[HSE12s] FeCu₁₂In₃ [No. 123] (remark: doubtful: the run may have ended in a false, metastable or unconverged electronic or spin state): density of states within about 0.4 eV of the Fermi level = 0.252 states/eV per atom, spin polarisation near the Fermi level = -11.55 %, largest spin moment on one atom = 3.184 μB
[DFT-LDA] C₆F₄S₄ [No. 14]: electron effective mass = 1.59 m_e
[r2SCAN meta-GGA] Hf₇AlC₂N₂ [No. 25]: longest distance from Al to its first shell of neighbours = 2.073 Å
[HSE06 hybrid DFT] CsRbPb₂Br₆ [No. 123]: volume = 42.1 Å³/atom
[rVV10] Sn₂SiPTe₂ [No. 115], on the lattice of Ti2SiPTe2: calculated band gap = 0.00 eV
[PET-OMat-S (machine-learned potential)] Al₇P₂BiSb₄ [No. 160] (remark: without LO-TO splitting): highest zone-center phonon = 417 cm-1
[r2SCAN meta-GGA] LuSF [No. 166] (remark: without LO-TO splitting): highest zone-center phonon = 472 cm-1
[optB88-vdW] Cu₂In₃Bi₂ [No. 12]: density of states within about 0.2 eV of the Fermi level = 0.373 states/eV per atom